{"compound": "asymmetric coincidence-site-lattice boundary Σ23 (5 -14 3)/(-5 -13 6) in bcc Mo, misoriented by 40.5°, with interstitial C", "system": "site at rank 1 of 82 in descending stability according to a machine-learned interatomic potential, solute atoms per area 0.66 nm⁻²", "method": "r²SCAN + Landauer transport", "remark": "this method missed its lab check on pure metals' clean boundaries", "specific resistance added to the clean boundary's [fΩ m²]": 0.023, "specific resistance [fΩ m²]": 0.951, "mean electron reflection probability (incident from the (5 -14 3) grain) [%]": 54.0, "mean electron reflection probability (incident from the (-5 -13 6) grain) [%]": 53.3, "Landauer conductance per area [×10¹⁵ S/m²]": 0.5645}